Computed values

crystal; system; theory; remark; result
amorphous Ga-Zn mixed oxide with a molar Ga-to-Zn ratio of 1:5; "Zn atom (bonded to 5 O; 2.82 Å from the defect) at interstitial H (charge -1; as a hydroxyl; nearest metals Zn at 2.3 Å, Zn at 2.3 Å, Zn at 2.4 Å, Zn at 2.4 Å and Zn at 2.5 Å)"; r²SCAN; "such values missed their lab check; a learned potential made the glass; it may ionize in a larger cell; metals trap two of the electrons, and in HSE06 such forms are almost never as stable as charge +1; includes a lasting rearrangement of the glass"; "quadrupole coupling C_Q of ⁶⁷Zn -12.7 MHz; field-gradient asymmetry η 0.70"
a-In–Ga–Zn–O with cation ratio In:Ga:Zn = 1:3:6; "Zn atom (bonded to 4 O; 3.61 Å from the defect) at interstitial H (charge -1; as H on metal; nearest metals Zn at 1.6 Å, In at 2.2 Å, Zn at 2.6 Å, Ga at 2.7 Å and Ga at 3.1 Å)"; r²SCAN; "such values missed their lab check; a learned potential made the glass; usually not the lowest form at this charge; includes a lasting rearrangement of the glass"; "quadrupole coupling C_Q of ⁶⁷Zn 21.4 MHz; field-gradient asymmetry η 0.40"
amorphous In-Zn mixed oxide with a molar In-to-Zn ratio of 1:5; "Zn atom (bonded to 4 O; 2.39 Å from the defect) at two interstitial H from a split H2 (charge 0; as one H on metal and a hydroxyl; the metals nearest to either H are Zn at 1.7 Å, Zn at 1.7 Å, Zn at 2.3 Å, Zn at 2.4 Å and Zn at 2.6 Å)"; HSE06 on r2SCAN geometries; "such values missed their lab check; a learned potential made the glass"; quadrupole coupling C_Q of ⁶⁷Zn 19.5 MHz
amorphous In-Ga-Zn oxide (In:Ga:Zn = 1:1:4); "Zn atom (bonded to 4 O; 2.35 Å from the defect) at interstitial H (charge -1; as H on metal; nearest metals In at 1.8 Å, In at 2.1 Å, Zn at 2.2 Å, Zn at 2.4 Å and Zn at 3.2 Å)"; LAK on r2SCAN geometries; "such values missed their lab check; a learned potential made the glass; usually not the lowest form at this charge"; quadrupole coupling C_Q of ⁶⁷Zn -19.0 MHz
amorphous In-Zn mixed oxide with a molar In-to-Zn ratio of 1:1; Zn atom (bonded to 4 O at 1.94 to 2.02 Å), melt-quench model no. 6, without defects; HSE06 on r2SCAN geometries; "such values missed their lab check; a learned potential made the glass"; quadrupole coupling C_Q of ⁶⁷Zn 19.4 MHz
amorphous In-Zn mixed oxide with a molar In-to-Zn ratio of 1:3; "Zn atom (bonded to 4 O; 2.95 Å from the defect) at an O vacancy with one H 3.7 Å away (charge -1; as H on metal; the missing O was bonded to 4 Zn; the metals nearest to the vacant site are Zn at 1.3 Å, Zn at 1.7 Å, Zn at 1.7 Å, Zn at 2.8 Å and In at 3.3 Å)"; HSE06 on r2SCAN geometries; "such values missed their lab check; a learned potential made the glass; it may ionize in a larger cell; metals trap two of the electrons, and in HSE06 such forms are almost never as stable as charge +1; includes a lasting rearrangement of the glass; the sign means little, as η is near 1"; quadrupole coupling C_Q of ⁶⁷Zn -10.6 MHz
a-In–Ga–Zn–O with cation ratio In:Ga:Zn = 2:1:2; "Zn atom (bonded to 5 O; 3.09 Å from the defect) at an O vacancy with one H 2.1 Å away (charge -1; as H on metal; the missing O was bonded to 3 In and 1 Zn; the metals nearest to the vacant site are Zn at 1.7 Å, In at 1.7 Å, In at 2.1 Å, In at 2.6 Å and Zn at 3.6 Å)"; LAK on r2SCAN geometries; "such values missed their lab check; a learned potential made the glass; it may ionize in a larger cell; metals trap two of the electrons, and in HSE06 such forms are almost never as stable as charge +1; the sign means little, as η is near 1"; quadrupole coupling C_Q of ⁶⁷Zn 19.5 MHz
a-In–Ga–Zn–O with cation ratio In:Ga:Zn = 5:1:6; Zn atom (bonded to 3 O at 1.82 to 2.06 Å), melt-quench model no. 5, without defects; HSE06 on r2SCAN geometries; "such values missed their lab check; a learned potential made the glass; the sign means little, as η is near 1"; quadrupole coupling C_Q of ⁶⁷Zn 52.4 MHz
amorphous Ga-Zn oxide (Ga:Zn = 1:2); Zn atom (bonded to 5 O at 1.94 to 2.43 Å), defect-free, quenched sample 6; HSE06 on r2SCAN geometries; "such values missed their lab check; a learned potential made the glass"; quadrupole coupling C_Q of ⁶⁷Zn 15.7 MHz
a-In–Ga–Zn–O with cation ratio In:Ga:Zn = 4:1:1; "Zn atom (bonded to 3 O; to 4 O without the defect; 2.43 Å from the defect) at interstitial H (charge -1; as a hydroxyl; nearest metals Zn at 2.4 Å, In at 2.5 Å, Zn at 2.7 Å, In at 2.8 Å and In at 3.0 Å)"; HSE06 on r2SCAN geometries; "such values missed their lab check; a learned potential made the glass; it may ionize in a larger cell; metals trap two of the electrons, and in HSE06 such forms are almost never as stable as charge +1"; quadrupole coupling C_Q of ⁶⁷Zn 18.9 MHz
amorphous In-Zn mixed oxide with a molar In-to-Zn ratio of 1:2; "Zn atom (bonded to 4 O; 3.42 Å from the defect) (the lower in coupling of 2 such) at an O vacancy holding one H (charge -1; as H on metal; the missing O was bonded to 4 Zn; nearest metals Zn at 1.8 Å, Zn at 1.8 Å, Zn at 2.0 Å, Zn at 2.1 Å and Zn at 2.9 Å)"; HSE06 on r2SCAN geometries; "such values missed their lab check; a learned potential made the glass; it may ionize in a larger cell; metals trap two of the electrons, and in HSE06 such forms are almost never as stable as charge +1"; quadrupole coupling C_Q of ⁶⁷Zn -23.7 MHz
amorphous Ga-Zn mixed oxide with a molar Ga-to-Zn ratio of 2:1; "Zn atom (bonded to 4 O; 3.09 Å from the defect) at interstitial H (charge -1; as H on metal; nearest metals Zn at 1.6 Å, Ga at 1.8 Å, Ga at 2.9 Å, Zn at 3.1 Å and Zn at 3.2 Å)"; LAK on r2SCAN geometries; "such values missed their lab check; a learned potential made the glass; usually not the lowest form at this charge; the sign means little, as η is near 1"; quadrupole coupling C_Q of ⁶⁷Zn -19.1 MHz
a-In–Ga–Zn–O with cation ratio In:Ga:Zn = 1:2:1; "Zn atom (bonded to 4 O; 2.70 Å from the defect) at an O vacancy holding one H (charge -1; as H on metal; the missing O was bonded to 1 In and 2 Ga; nearest metals Ga at 1.9 Å, In at 2.0 Å, Ga at 2.5 Å, Zn at 2.7 Å and In at 3.1 Å)"; LAK on r2SCAN geometries; "such values missed their lab check; a learned potential made the glass; metals trap two of the electrons, and in HSE06 such forms are almost never as stable as charge +1; includes a lasting rearrangement of the glass"; quadrupole coupling C_Q of ⁶⁷Zn 13.2 MHz
amorphous Ga-Zn mixed oxide with a molar Ga-to-Zn ratio of 1:1; "Zn atom (bonded to 4 O; 2.92 Å from the defect) at an O vacancy holding two H (charge 0; as two H on metals; the missing O was bonded to 2 Ga and 1 Zn; nearest metals Ga at 1.8 Å, Zn at 2.0 Å, Zn at 3.0 Å, Zn at 3.1 Å and Ga at 3.2 Å)"; r²SCAN; "such values missed their lab check; a learned potential made the glass; includes a lasting rearrangement of the glass"; "quadrupole coupling C_Q of ⁶⁷Zn -18.8 MHz; field-gradient asymmetry η 0.67"
amorphous Ga-Zn mixed oxide with a molar Ga-to-Zn ratio of 5:1; "Zn atom (bonded to 5 O; 3.89 Å from the defect) at an O vacancy (charge +2; the missing O was bonded to 3 Ga; nearest metals Ga at 1.9 Å, Ga at 2.6 Å, Ga at 2.8 Å, Ga at 3.0 Å and Ga at 3.0 Å)"; HSE06 on r2SCAN geometries; "such values missed their lab check; a learned potential made the glass; includes a lasting rearrangement of the glass"; quadrupole coupling C_Q of ⁶⁷Zn 30.3 MHz
amorphous InGaZnO4 (cooled at 3 K/ps); "Zn atom (with a share of the trapped electrons; neighbours O at 1.96, 2.21 and 2.31 Å; nearest metal Zn at 2.53 Å; 1.57 Å from the defect) at an O vacancy with one H 3.4 Å away (charge -1; as H on metal; the missing O was bonded to 2 Ga and 2 Zn; the metals nearest to the vacant site are Zn at 1.3 Å, Zn at 1.6 Å, Ga at 2.3 Å, In at 2.8 Å and Ga at 3.2 Å)"; LAK on r2SCAN geometries; "such values missed their lab check; a learned potential made the glass; it may ionize in a larger cell; metals trap two of the electrons, and in HSE06 such forms are almost never as stable as charge +1"; "quadrupole coupling C_Q of ⁶⁷Zn -30.5 MHz; field-gradient asymmetry η 0.20"
amorphous In-Ga-Zn oxide (In:Ga:Zn = 2:3:1); "Zn atom (bonded to 4 O; 3.63 Å from the defect) at interstitial H (charge -1; as H on metal; nearest metals Ga at 1.7 Å, Zn at 1.7 Å, Ga at 2.5 Å, In at 3.5 Å and In at 3.6 Å)"; LAK on r2SCAN geometries; "such values missed their lab check; a learned potential made the glass; usually not the lowest form at this charge; includes a lasting rearrangement of the glass"; quadrupole coupling C_Q of ⁶⁷Zn -21.2 MHz
a-In–Ga–Zn–O with cation ratio In:Ga:Zn = 2:1:3; Zn atom (bonded to 5 O at 1.99 to 2.22 Å), melt-quench model no. 3, without defects; r²SCAN; "such values missed their lab check; a learned potential made the glass"; "quadrupole coupling C_Q of ⁶⁷Zn 10.0 MHz; field-gradient asymmetry η 0.52"
a-In–Ga–Zn–O with cation ratio In:Ga:Zn = 3:1:1; Zn atom (bonded to 5 O at 2.03 to 2.22 Å), melt-quench model no. 6, without defects; HSE06 on r2SCAN geometries; "such values missed their lab check; a learned potential made the glass"; quadrupole coupling C_Q of ⁶⁷Zn 16.3 MHz
a-In–Ga–Zn–O with cation ratio In:Ga:Zn = 1:4:1; "Zn atom (neighbours O at 1.96, 1.99, 2.04 and 2.04 Å; nearest metal Ga at 2.66 Å; 2.51 Å from the defect) at interstitial H (charge +1; as a hydroxyl; nearest metals Ga at 2.3 Å, Ga at 2.4 Å, Zn at 2.5 Å, Zn at 2.6 Å and Ga at 3.1 Å)"; r²SCAN; "such values missed their lab check; a learned potential made the glass"; "quadrupole coupling C_Q of ⁶⁷Zn -9.9 MHz; field-gradient asymmetry η 0.61"
amorphous In-Zn mixed oxide with a molar In-to-Zn ratio of 5:1; "Zn atom (bonded to 3 O; to 4 O without the defect; 3.85 Å from the defect) at an O vacancy (charge +2; the missing O was bonded to 2 In and 2 Zn; nearest metals Zn at 2.3 Å, In at 2.4 Å, In at 2.4 Å, Zn at 2.7 Å and In at 3.8 Å)"; HSE06 on r2SCAN geometries; "such values missed their lab check; a learned potential made the glass"; quadrupole coupling C_Q of ⁶⁷Zn 56.5 MHz
amorphous In-Ga-Zn oxide (In:Ga:Zn = 10:1:1); "Zn atom (bonded to 3 O; to 4 O without the defect; 2.61 Å from the defect) at an O vacancy (charge 0; the missing O was bonded to 3 In and 1 Zn; nearest metals In at 2.1 Å, In at 2.1 Å, Zn at 2.6 Å, In at 2.9 Å and Zn at 3.7 Å)"; r²SCAN; "such values missed their lab check; a learned potential made the glass"; "quadrupole coupling C_Q of ⁶⁷Zn 48.9 MHz; field-gradient asymmetry η 0.22"